Task: estimate the r²SCAN+rVV10 result for NiPbF₆(10-10) surface [R-3, no. 148] (slab thickness = 6.0 Å).
Answer: net magnetization 0.25 μB per atom

Q: What does vdW-DF-cx give for Fe_Mo in Ta₂Mo [C2/m, no. 12] (site fraction 1/12)?
A: The density of electronic states g(E) within roughly 0.4 eV on either side of the Fermi level is 0.812 states/eV per atom.

Task: estimate the HSE06 result for SiGe₃O₈ [P2₁2₁2, no. 18].
Answer: SiO₂–GeO₂ mixing energy (P212121 endmembers as reference) 7.486 meV atom⁻¹

Task: estimate the rev-vdW-DF2 result for SiTeS [C2].
Answer: compression modulus 13 GPa

Q: What does HSE06 give for RhCu₅(10-10) surface [R32, no. 155] (slab thickness = 6.4 Å) (remark: doubtful: it includes the strain energy of another functional's geometry)?
A: The surface energy σ is 1.67 J/m2.

Q: What does r2SCAN give for Ir₂Pd₂Co₃NiSi₄ [Fmm2, no. 42]?
A: The mean Co–neighbor distance (8 nearest neighbors) is 2.382 Å.

Q: What does r²SCAN+rVV10 give for the (010) surface of La2AgSi [P21/m] (8.8 Å film)?
A: The WF is 2.90 eV.

Q: What does r2SCAN give for neutral Va_Te in KAcSeTe [R3m, no. 160] (28-atom supercell)?
A: The calculated largest gap near EF is 1.962 eV and the calculated HOMO-LUMO energy gap ΔEHL is 0.317 eV.

Task: estimate the MS0 result for a neutral Ta vacancy (site 1 of 4) in VTa4NbC6 [P3m1] (48-atom cell).
Answer: density of electronic states g(E) within roughly 0.4 eV on either side of the Fermi level 0.326 states/eV per atom

Task: estimate the rVV10 result for Bi substituting for Te (site 4 of 4) in Pb4SnSTe4 [Cm] (1 in 12).
Answer: substitution energy 1.41 eV

Q: What does r²SCAN+SOC give for C_P in Y₈As₄P₃S [R-3m, no. 166] (site fraction 1/6)?
A: The density of electronic states g(E) within roughly 0.4 eV on either side of the Fermi level is 0.117 states/eV per atom.

Q: What does HSE06 give for As_Te in Ga₂S₂Te [I4₁md, no. 109] (site fraction 1/6)?
A: The calculated HOMO-LUMO energy gap ΔEHL is 1.499 eV, the total magnetization of the cell is 1 μ_B and the maximum local spin moment is 0.458 μ_B.